DFT results

crystal, symmetry, functional, permittivity at 633 nm (ε1), permittivity at 633 nm (ε2)
LaPd6Al12, R-3m, DFT-r2SCAN, 3.1, 28
CaTaIr2, P4/mmm, DFT-r2SCAN, 4.6, 15
ScNiGe3, Cmmm, DFT-r2SCAN, 2.1, 27
Hf4GeC3, P63/mmc, DFT-r2SCAN, 0.79, 17
Sc2AuSi2, C2/m, DFT-r2SCAN, 6.2, 17
Cu2MnInS4, I-42m, DFT-r2SCAN, 5.0, 0.70
CrS2, P-3m1, r2SCAN+rVV10, 5.2, 6.7
La3NiAl5, P-62m, DFT-r2SCAN, 2.5, 26
Mg5Zr, C2/m, DFT-r2SCAN, -11, 24
Ti2AlC, R3m, DFT-r2SCAN, 5.6, 16
MgZrAuZn, F-43m, DFT-r2SCAN, -1.5, 15
YNiPdGe2, I-4m2, DFT-r2SCAN, 0.00, 9.7
MgRh5Ga4, P4/mmm, DFT-r2SCAN, 3.3, 17
Y4PtZn2Al, R-3m, DFT-r2SCAN, 0.79, 16
Sr2GaSi3, Pmm2, DFT-r2SCAN, 1.3, 4.1
YNi2Al2, I4/mmm, DFT-r2SCAN, -8.3, 15
Zr2Pd3Cu2, C2/m, DFT-r2SCAN, 4.4, 20
YAuGa3, I4mm, DFT-r2SCAN, -2.8, 33
Mg2Pd3Pt, Cmmm, DFT-r2SCAN, -6.3, 20
Y2Ru2Ge, C2/c, DFT-r2SCAN, 4.0, 25
NiZrSnSe3, Cmcm, r2SCAN+rVV10, 8.6, 22
Ni2H, P-3m1, DFT-r2SCAN, -11, 20
Mg3Zr12Ti, P4/mmm, DFT-r2SCAN, -5.8, 20
Ir2Ge5, C2/c, DFT-r2SCAN, 6.9, 16
Ca3LaSn12, P4/mmm, DFT-r2SCAN, -28, 21
GaAl14Ge, Amm2, DFT-r2SCAN, -62, 23
CaAu6Zn2, P6/mmm, DFT-r2SCAN, -9.1, 14
VP, Pnma, DFT-r2SCAN, 0.38, 19
Y3Se4, C2/m, r2SCAN+rVV10, 3.6, 1.2
LaNi2GeN, Cmcm, DFT-r2SCAN, -3.6, 14
PdAg8, I4/mmm, DFT-r2SCAN, -12, 5.1
Ni2Ge, P-1, DFT-r2SCAN, -3.2, 17